Calculations on Ta3NbO6 in P-1 (+2.4% uniaxial strain along [100]) with SOGGA yield a theoretical electronic band gap of 0.48 eV.

Calculations on cadmium mercury selenide (CdHg3Se4) in R3m with PBE0 yield a theoretical electronic band gap of 0.53 eV.

Calculations on tantalum pentoxide (Ta2O5) in Pnma with HSE06 yield a theoretical electronic band gap of 4.16 eV. Experiment gives Ta2O5 (phase not stated) a band gap of 4.1 eV (approximate value).

With HSE06, we obtain for La3In4Ge2 in C2/m (+3% biaxial strain in the (001) plane, other dimensions held) a theoretical electronic band gap of 0.00 eV.

Calculations on the Ag-Cu-Au-Sn compound AgCuAu2Sn2 in Immm (+2% uniaxial strain along [100]) with SCAN yield a theoretical electronic band gap of 0.00 eV.

With HSE06, we obtain for the Mg-Pt-Ga compound MgPt6Ga in P4/mmm a theoretical electronic band gap of 0.00 eV.

With HSE06, we obtain for Al3InSb3As in P3m1 a theoretical electronic band gap of 0.38 eV.

With r²SCAN, we obtain for tin tantalum oxide (SnTaO3) in C2 (-0.8% biaxial strain in the (100) plane) (remark: doubtful: the gap is so narrow that the bands may be crossed or inverted) a theoretical electronic band gap of 0.09 eV.

Calculations on La2YScO6 in P-6m2 with AM05 yield a theoretical electronic band gap of 1.62 eV.

With PBEsol, we obtain for Cs2Cd2SbBi in P4mm a theoretical electronic band gap of 0.00 eV.

With HSE06, we obtain for NiCuSbS3 in P212121 a theoretical electronic band gap of 1.42 eV.

With WC, we obtain for C11b Pd2Hf a theoretical electronic band gap of 0.00 eV.